Simulation summary

compound & system & method & remark & ⁶⁷Zn isotropic hyperfine parameter A_iso [MHz] & principal value of A(⁶⁷Zn) with the smallest magnitude [MHz] & ⁶⁷Zn hyperfine tensor eigenvalue of second-largest magnitude [MHz] & principal ⁶⁷Zn hyperfine coupling constant of largest magnitude [MHz] \\
\hline
In-Ga-Zn oxide (amorphous, 1:3:2 metal atomic ratio) & Zn atom (neighbours O at 1.97, 1.98, 2.07 and 2.07 Å; nearest metal Zn at 3.04 Å; 2.32 Å from the defect) at an O vacancy (charge +1; the missing O was bonded to 1 In, 1 Ga and 2 Zn; nearest metals Ga at 1.6 Å, Zn at 1.9 Å, Zn at 2.3 Å, In at 2.7 Å and Ga at 3.5 Å) & DFT (r2SCAN) & not checked against measurements; a learned potential made the glass; the isotropic part lacks core polarization; this form is never the stable one in HSE06 & -5.9 & -5.1 & -6.0 & -6.5 \\
non-crystalline Ga-Zn oxide of metal composition Ga:Zn = 1:5 & Zn atom (neighbours O at 1.92, 1.97, 2.05 and 2.08 Å; nearest metal Zn at 2.87 Å; 4.37 Å from the defect) at an O vacancy (charge +1; the missing O was bonded to 4 Zn; nearest metals Zn at 2.0 Å, Zn at 2.0 Å, Zn at 2.1 Å, Zn at 2.2 Å and Zn at 2.8 Å) & DFT (r2SCAN) & not checked against measurements; a learned potential made the glass; it may ionize in a larger cell; the isotropic part lacks core polarization; this form is never the stable one in HSE06 & 26.3 & 25.9 & 26.0 & 27.0 \\
a-InGaZnO4 (low density, 4.75 g/cc) & Zn atom (neighbours O at 1.96, 1.98, 2.02 and 2.02 Å; nearest metal Zn at 3.08 Å; 4.09 Å from the defect) at an O vacancy holding one H (charge 0; as H on metal; the missing O was bonded to 2 In and 1 Ga; nearest metals Ga at 1.8 Å, In at 2.0 Å, In at 3.0 Å, Zn at 3.1 Å and In at 3.8 Å) & HSE06 on r²SCAN geometries & not checked against measurements; a learned potential made the glass; the isotropic part lacks core polarization; this form is never the stable one in HSE06 & 3.6 & 2.3 & 3.0 & 5.4 \\
In-Ga-Zn oxide (amorphous, 1:3:6 metal atomic ratio) & Zn atom (neighbours O at 1.94, 1.96 and 2.05 Å; nearest metal Zn at 2.81 Å; 1.9 Å from the defect) with the most spin in its sphere at an O vacancy holding one H (charge 0; as H on metal; the missing O was bonded to 1 In, 1 Ga and 2 Zn; nearest metals Zn at 1.7 Å, Zn at 1.9 Å, Ga at 2.2 Å, In at 2.3 Å and Zn at 2.8 Å) & HSE06 on r²SCAN geometries & not checked against measurements; a learned potential made the glass; it may ionize in a larger cell; the isotropic part lacks core polarization; this form is never the stable one in HSE06 & 369 & 359 & 361 & 388 \\
non-crystalline In-Zn oxide of metal composition In:Zn = 1:3 & Zn atom (neighbours O at 1.94, 2.00 and 2.00 Å; nearest metal Zn at 2.84 Å; 1.94 Å from the defect) with the most spin in its sphere at an O vacancy (charge +1; the missing O was bonded to 1 In and 3 Zn; nearest metals Zn at 1.9 Å, Zn at 2.0 Å, Zn at 2.1 Å, In at 2.2 Å and Zn at 3.1 Å) & DFT (r2SCAN) & not checked against measurements; a learned potential made the glass; it may ionize in a larger cell; the isotropic part lacks core polarization; this form is never the stable one in HSE06 & 266 & 257 & 258 & 284 \\
non-crystalline In-Zn oxide of metal composition In:Zn = 1:2 & Zn atom (neighbours O at 1.92, 1.93 and 1.98 Å; nearest metal Zn at 2.72 Å; 2.02 Å from the defect) at an O vacancy (charge +1; the missing O was bonded to 4 Zn; nearest metals Zn at 1.9 Å, Zn at 1.9 Å, Zn at 2.0 Å, Zn at 2.4 Å and Zn at 3.4 Å) & DFT (r2SCAN) & not checked against measurements; a learned potential made the glass; it may ionize in a larger cell; the isotropic part lacks core polarization; this form is never the stable one in HSE06 & 121 & 113 & 116 & 133 \\
amorphous In-Ga-Zn oxide (In:Ga:Zn = 2:1:2) & Zn atom (neighbours O at 1.91, 1.97 and 1.99 Å; H at 1.79 Å; nearest metal In at 2.94 Å; 1.79 Å from the defect) at an O vacancy holding two H (charge +1; as two H on metals; the missing O was bonded to 3 In and 1 Zn; nearest metals In at 2.0 Å, Zn at 2.1 Å, In at 2.3 Å, In at 2.5 Å and Zn at 3.6 Å) & LAK on r²SCAN geometries & a learned potential made the glass; the structure isn't a minimum in HSE06; the isotropic part lacks core polarization; this form is never the stable one in HSE06 & 0.0 & -0.9 & -2.4 & 3.2 \\
non-crystalline Ga-Zn oxide of metal composition Ga:Zn = 1:1 & Zn atom (neighbours O at 1.98, 2.03, 2.07, 2.09 and 2.16 Å; nearest metal Ga at 2.92 Å; 4.75 Å from the defect) at an O vacancy holding one H (charge 0; as H on metal; the missing O was bonded to 2 Ga and 1 Zn; nearest metals Ga at 1.8 Å, Ga at 2.0 Å, Zn at 2.4 Å, Ga at 3.6 Å and Ga at 3.7 Å) & LAK on r²SCAN geometries & not checked against measurements; a learned potential made the glass; the isotropic part lacks core polarization; this form is never the stable one in HSE06 & 9.8 & 8.7 & 9.4 & 11.2 \\
non-crystalline Ga-Zn oxide of metal composition Ga:Zn = 1:2 & Zn atom (neighbours O at 1.97, 2.00, 2.01 and 2.05 Å; H at 1.78 Å; nearest metal Zn at 2.62 Å; 1.78 Å from the defect) at interstitial H (charge 0; as H on metal; nearest metals Zn at 1.8 Å, Zn at 1.8 Å, Zn at 2.0 Å, Zn at 2.6 Å and Ga at 2.8 Å) & LAK on r²SCAN geometries & a learned potential made the glass; the structure isn't a minimum in HSE06; the isotropic part lacks core polarization; this form is never the stable one in HSE06 & -43.3 & -33.7 & -36.3 & -59.8 \\
non-crystalline Ga-Zn oxide of metal composition Ga:Zn = 2:1 & Zn atom (neighbours O at 1.94, 2.02 and 2.02 Å; H at 1.80 Å; nearest metal Ga at 2.78 Å; 1.8 Å from the defect) at an O vacancy holding one H (charge 0; as H on metal; the missing O was bonded to 2 Ga and 1 Zn; nearest metals Ga at 1.7 Å, Ga at 2.1 Å, Zn at 2.2 Å, Ga at 3.1 Å and Ga at 3.3 Å) & LAK on r²SCAN geometries & not checked against measurements; a learned potential made the glass; it may ionize in a larger cell; the isotropic part lacks core polarization; this form is never the stable one in HSE06 & 46.9 & 44.6 & 45.4 & 50.6 \\
non-crystalline Ga-Zn oxide of metal composition Ga:Zn = 5:1 & Zn atom (neighbours O at 1.92, 1.92, 2.01 and 2.14 Å; H at 1.86 Å; nearest metal Ga at 2.88 Å; 1.86 Å from the defect) at interstitial H (charge 0; as H on metal; nearest metals Zn at 1.9 Å, Ga at 1.9 Å, Ga at 2.2 Å, Ga at 2.9 Å and Zn at 2.9 Å) & LAK on r²SCAN geometries & a learned potential made the glass; the isotropic part lacks core polarization; this form is never the stable one in HSE06 & -22.5 & -11.5 & -25.9 & -30.2 \\
non-crystalline In-Zn oxide of metal composition In:Zn = 1:5 & Zn atom (neighbours O at 1.87, 1.92 and 2.00 Å; nearest metal In at 2.81 Å; 2.88 Å from the defect) at an O vacancy holding one H (charge 0; as H on metal; the missing O was bonded to 2 In and 1 Zn; nearest metals In at 2.3 Å, Zn at 2.5 Å, Zn at 2.6 Å, In at 2.7 Å and In at 2.8 Å) & LAK on r²SCAN geometries & not checked against measurements; a learned potential made the glass; the structure isn't a minimum in HSE06; the isotropic part lacks core polarization; this form is never the stable one in HSE06 & 136 & 121 & 127 & 158 \\
In-Ga-Zn oxide (amorphous, 1:1:2 metal atomic ratio) & Zn atom (neighbours O at 1.98, 1.98, 2.00 and 2.27 Å; nearest metal Ga at 2.83 Å; 2.04 Å from the defect) at an O vacancy (charge +1; the missing O was bonded to 1 In and 2 Zn; nearest metals Zn at 2.0 Å, Zn at 2.3 Å, In at 2.3 Å, Ga at 3.3 Å and Ga at 3.5 Å) & HSE06 on r²SCAN geometries & not checked against measurements; a learned potential made the glass; it may ionize in a larger cell; the isotropic part lacks core polarization; this form is never the stable one in HSE06 & 68.2 & 66.4 & 67.2 & 70.9 \\
In-Ga-Zn oxide (amorphous, 5:1:6 metal atomic ratio) & Zn atom (neighbours O at 1.96, 1.97, 2.14, 2.14 and 2.15 Å; nearest metal Zn at 2.85 Å; 4.08 Å from the defect) at interstitial H (charge 0; as H on metal; nearest metals Zn at 1.7 Å, Zn at 1.7 Å, In at 3.0 Å, Ga at 3.3 Å and Zn at 3.7 Å) & HSE06 on r²SCAN geometries & a learned potential made the glass; the structure isn't a minimum in HSE06; the isotropic part lacks core polarization; this form is never the stable one in HSE06 & -12.4 & -11.3 & -11.7 & -14.1 \\
In-Ga-Zn oxide (amorphous, 1:2:1 metal atomic ratio) & Zn atom (neighbours O at 1.92, 2.01, 2.05 and 2.14 Å; nearest metal Ga at 2.82 Å; 1.84 Å from the defect) at an O vacancy (charge +1; the missing O was bonded to 1 In and 2 Zn; nearest metals Zn at 1.8 Å, In at 1.8 Å, Zn at 1.9 Å, Ga at 3.5 Å and Ga at 3.7 Å) & DFT (r2SCAN) & not checked against measurements; a learned potential made the glass; the isotropic part lacks core polarization; this form is never the stable one in HSE06 & 53.3 & 48.7 & 51.2 & 59.9 \\
In-Ga-Zn oxide (amorphous, 1:1:4 metal atomic ratio) & Zn atom (neighbours O at 1.99, 2.01, 2.11, 2.12 and 2.30 Å; nearest metal Zn at 3.00 Å; 3.66 Å from the defect) at interstitial H (charge 0; as H on metal; nearest metals Zn at 1.7 Å, Zn at 1.8 Å, Ga at 3.1 Å, Ga at 3.2 Å and Zn at 3.7 Å) & HSE06 on r²SCAN geometries & a learned potential made the glass; the structure isn't a minimum in HSE06; the isotropic part lacks core polarization; this form is never the stable one in HSE06 & -5.4 & -4.5 & -5.6 & -6.2 \\